Within LAK on r²SCAN geometries, an O atom (bonded to 2 In and 2 Zn; 3.01 Å from the defect) at interstitial H (charge -1; as H on metal; nearest metals Zn at 1.6 Å, In at 2.0 Å, Zn at 2.8 Å, Zn at 3.5 Å and Zn at 3.6 Å) in a-InGaZnO (In:Ga:Zn = 2:1:2) (remark: such values missed their lab check; a learned potential made the glass; usually not the lowest form at this charge) is found to have a NQCC C_Q for ¹⁷O of 2.85 MHz.
The etch step (*O)3ZrF + HCl(g) → (*O)2ZrClF···*OH (HCl adding across the Zr-O back bond; Zr in place of the reacting Si atom) on hydroxylated α-cristobalite SiO$_2$(101) (4.9 OH/nm², single silanols) (1.63 nm² cell) was studied in HSE06-D3(BJ)//r²SCAN+rVV10 with a ωB97M-V cluster correction (remark: r2SCAN+rVV10 missed its lab check on barriers; a lower adsorbed state, with the proton already passed, may exist), where its activation barrier relative to the adsorbed reactants equals 0.36 eV.
An In atom (neighbours O at 2.05, 2.06, 2.13, 2.18 and 2.30 Å; nearest metal Zn at 3.12 Å; 4.36 Å from the defect) at interstitial H (charge 0; as H on metal; nearest metals Zn at 1.8 Å, Zn at 1.9 Å, Ga at 2.5 Å, Zn at 2.8 Å and Ga at 3.2 Å) in a-InGaZnO$_4$ cooled at a rate of 3 × 10¹² K/s was studied in HSE06 on r²SCAN geometries (remark: a learned potential made the glass; the structure isn't a minimum in HSE06; this form is never the stable one in HSE06), where its local s spin magnetization inside the PAW sphere equals -0.003 electrons, its p-orbital spin population in the atom's PAW sphere equals 0.001 electrons and its n$_d$↑ − n$_d$↓ in the atom's PAW sphere equals 0.002 electrons.
Within r²SCAN+rVV10 on rescaled r²SCAN geometries, a neutral vacancy on the nickel sublattice in NiAl (nickel monoaluminide) (space group #221) (removed Ni referred to the pure element) (remark: not checked against measurements) is found to have a formation energy of 1.1 eV.
Within r²SCAN ΔSCF on r²SCAN+rVV10 geometries, an N atom (bonded to 3 C, and to Ru of the surface) of intact adsorbed NMe3 on O-precovered Ru(0001) (0.25 ML, hcp sites, 2×2) (coverage 0.99 per nm²) (remark: its lab check passed, but had no case like this) is found to have a N 1s core-electron binding energy (CEBE) from E$_F$ on a scale anchored to one measured line of 399.75 eV.
The reaction Si-H* + MoOF4 → Si-(MoOF4·H)* on Si(100) (2×1) reconstructed surface with every dimer atom capped by one H (1.18 nm² cell) was studied in optB88-vdW//r²SCAN+rVV10 (remark: r2SCAN+rVV10 missed its lab check on barriers), where its saddle-point energy relative to the isolated reactants equals 0.54 eV.
Within RPBE//rev-vdW-DF2, Ti(CH3CH(CH3)O)4 adsorbed on Si-terminated C49-TiSi2(021) (axes a < c < b) (remark: the same calculation in rev-vdW-DF2 missed its lab check) is found to have an E$_{ads}$ (negative if bound) of 0.65 eV and a formation energy taking Ti(s), CH$_4$(g), H$_2$O(g) and H$_2$(g) as the reference states of 7.41 eV.
Within rev-vdW-DF2, N$_6$Nb$_5$ (space group #193) (remark: not checked against measurements) is found to have a ΔE$_f$ of -1.3 eV per atom.
Within optB88-vdW//PBE0-D3(BJ), the gas-phase reaction Nb2I10 → 2 NbI5 (remark: not checked against measurements) is found to have a Δ$_{diss}$H(298 K) of 55.5 kJ mol⁻¹.
the gas-phase protolysis Al(C2H5)3 + HCl → Al(C2H5)2Cl + C2H6 was studied in ωB97M-V//ωB97X-D3(BJ), where its reaction enthalpy ΔH$_r$ (298 K) equals -183.4 kJ mol⁻¹, its Gibbs free energy of the products relative to the reactants at 100 °C and 1 bar equals -185.2 kJ mol⁻¹, its Gibbs free energy of the products relative to the reactants at 200 °C and 1 bar equals -186.0 kJ mol⁻¹, its Gibbs free energy of the products relative to the reactants at 300 °C and 1 bar equals -186.5 kJ mol⁻¹ and its Gibbs free energy of the products relative to the reactants at 400 °C and 1 bar equals -187.0 kJ mol⁻¹.
Within PBEsol, the band of the O-H stretch of weakly hydrogen-bonded OH bonded to two Al and Hf (2 modes per cell) at the reacting site after the step O-H* + O-HfCl3* → (O)2HfCl2* + HCl (earlier: HfCl4 binds at O-H and loses Cl as HCl) on hydroxylated α-Al$_2$O$_3$(0001) surface with 15.3 bridging OH groups per nm² (1.4 nm² cell) (remark: not checked against measurements; the product may have lower forms) is found to have an IR intensity per cell with the field normal to the surface of 51 km/mol.
a substitutional Ru impurity at a lattice site 4.4 Å beneath the (110) surface of W was studied in r²SCAN+rVV10 on rescaled rev-vdW-DF2 geometries (remark: the same calculation in rev-vdW-DF2 missed its lab check on pure metals), where its substitution energy of Ru for W relative to bulk Ru and bulk W equals 0.85 eV.
Within PBEsol, Si-doped Pca21 HfO$_2$, 12.5% of cation sites, with (100)-layered dopants occupying adjacent cation planes in sequence (stress-free, Hf28Si4O64 cell, single domain, axis 1 the long one and 3 along the polarization as counted from fluorite) (remark: not checked against measurements) is found to have a piezoelectric strain coefficient d$_{33}$ of -1.8 pm/V, a piezoelectric strain coefficient d$_{31}$ of -2.4 pm/V, a piezoelectric strain coefficient d$_{32}$ of -1.7 pm/V, a piezoelectric strain coefficient d$_{15}$ of -2.5 pm/V, a piezoelectric strain coefficient d$_{24}$ of 9.6 pm/V and a d$_{33}$,f of a substrate-clamped film along the c axis of -3.16 pm/V.
An In atom (bonded to 6 O; 3.38 Å from the defect) at an O vacancy holding two H (charge +2; as one H on metal and a hydroxyl; the missing O was bonded to 2 In, 1 Ga and 1 Zn; nearest metals Zn at 2.0 Å, Ga at 2.1 Å, In at 2.5 Å, In at 2.9 Å and Ga at 3.2 Å) in a-InGaZnO (In:Ga:Zn = 1:2:1) was studied in HSE06 on r²SCAN geometries (remark: such values missed their lab check, which had only other elements; a learned potential made the glass; the sign means little, as η is near 1), where its ¹¹⁵In quadrupolar coupling constant C_Q equals -165 MHz.
Within HSE06, substitutional carbon on the boron site in BN (boron nitride) (space group #216) (charge 0, spin 1/2, about C3v symmetry, nucleus: B with 4 N at 1.55 to 1.60 Å, 2.56 Å from the atom with the most spin, mean of 6 alike) (remark: this charge is never the stable one) is found to have a ¹¹B nuclear quadrupole coupling eQV_zz/h of 0.46 MHz, an asymmetry parameter η of 0.43, a local spin population from Voronoi analysis of 0.009 electrons, an integrated s spin density inside the atomic PAW sphere of 0.001 electrons and a p-orbital spin population in the atom's PAW sphere of 0.005 electrons.
solid Al(hfac)3 (molecular crystal, space group P21/c, 4 formula units per primitive cell, hypothetical packing copied from the Cr analogue) was studied in PBE0-D4//rev-vdW-DF2 (remark: the same calculation in rev-vdW-DF2 missed its lab check on differences between like compounds; melting and decomposition are ignored; this method overstates metal-organics' vapor pressures, on average over tenfold; a very soft mode may overstate the entropy and pressure), where its log10 vapour pressure (Pa) at -25 °C equals 2.1, its log10 vapour pressure (Pa) at 25 °C equals 5.5, its log10 vapour pressure (Pa) at 75 °C equals 7.9 and its T$_{sub}$(P$_{vap}$ = 1 Torr) equals 249 K.
A C atom (bonded to H and 2 C, and to Ti of the surface) of intact adsorbed CoCp(CO)2 on clean (100) surface of TiN (coverage 0.86 per nm²) was studied in r²SCAN+rVV10 (remark: partly dissociated, with a bond stretched by over 18%), where its bonded C–H distance equals 1.09 Å, its length of the C–C bond equals 1.44 Å, its adsorbate–substrate bond distance d(C–Ti) equals 2.31 Å and its height above the topmost non-hydrogen atom of the adsorbate-free surface equals 2.3 Å.
An ordered monolayer of the thiol C18H38S (R-SH → RS* + ½ H2, R = octadecyl) on clean Mo(110) single-crystal surface (4.09 molecules per nm², 2 per cell) was studied in rev-vdW-DF2, where its number of gauche dihedrals in the tail chains equals 0 per cell, its average number of bonds anchoring the adsorbate to the surface equals 3.5 per molecule and its mean bond length between adsorbate S and surface Mo equals 2.52 Å.
Within HSE06 on r²SCAN+rVV10 geometries, monoclinic (P21/c) HfO2 with Be on 6.25% of the cation sites and compensating vacancies on 3.12% of the O sites (stress-free, one quasi-random Hf30Be2O62 cell) (remark: not checked against measurements) is found to have a calculated E$_g$ (counting any defect levels) of 5.5 eV.
Within harmonic transition-state theory on rev-vdW-DF2, the dissociation of adsorbed Al(C$_2$H$_5$)Cl$_2$ into adsorbed Al(C$_2$H$_5$)Cl and Cl on the Al/Co-terminated CoAl(110) surface (remark: this method missed its lab check on barriers; the saddle is mainly another motion than the bond's breaking) is found to have a log10 k$_{fwd}$ (s⁻¹) at 200 °C of 12.3, a log10 k$_{fwd}$ (s⁻¹) at 300 °C of 12.3, a log10 k$_{fwd}$ (s⁻¹) at 400 °C of 12.3, a log10 of the reverse rate constant in s⁻¹ at 300 °C, per site at unit coverages of 8.7 and a log10 of the reactive uptake coefficient per gas-surface collision at T = 300 °C of 0.0.
Within r2SCAN, a Ga atom (bonded to 5 O; to 4 O without the defect; 3.27 Å from the defect) at an O vacancy holding one H (charge -1; as H on metal; the missing O was bonded to 2 In and 1 Zn; nearest metals Ga at 1.1 Å, Zn at 1.8 Å, Zn at 2.0 Å, In at 3.3 Å and Zn at 3.4 Å) in a-InGaZnO (In:Ga:Zn = 3:1:1) (remark: such values missed their lab check; a learned potential made the glass; it may ionize in a larger cell; metals trap two of the electrons, and in HSE06 such forms are almost never as stable as charge +1) is found to have a NQCC C_Q for Ga-71 of 24.7 MHz and an electric field gradient asymmetry parameter of 0.09.
one Ge atom filling a single Si vacancy 1.9 Å beneath the Co/Si-terminated (110) facet of CoSi$_2$ was studied in rev-vdW-DF2, where its Ge height above the topmost atoms of the clean surface equals -1.85 Å, its displacement Δr of Ge from its nominal lattice site equals 0.02 Å, its d$_{min}$(Ge–Co) equals 2.34 Å, its d$_{min}$(Ge–Si) equals 2.67 Å, its net Bader charge of Ge equals 0.23 e and its maximum host-atom displacement equals 0.07 Å.
Within ωB97X-D3(BJ), gaseous MgFCl (name: chlorofluoromagnesium) is found to have a harm. freq. (mode 1/4, ascending) of 135 1/cm, a harm. freq. (mode 2/4, ascending) of 141 1/cm, a harm. freq. (mode 3/4, ascending) of 408 1/cm and a harm. freq. (mode 4/4, ascending) of 793 1/cm.
Within DD-PBE0 on HSE06 geometries, substitutional oxygen on the carbon site adjacent to the fluorine interstitial in 4H-carborundum (4H polytype, charge 0, spin 1/2, on the quasi-cubic site of C, about Cs symmetry, nucleus: F with 2 Si at 1.67 to 1.98 Å, part of the defect, 1.98 Å from the atom with the most spin) is found to have an a$_{iso}$(¹⁹F) of 492 MHz, a ¹⁹F axial hyperfine parameter (A∥ − a$_{iso}$)/2 of 7.95 MHz and a local spin population from Voronoi analysis of 0.020 electrons.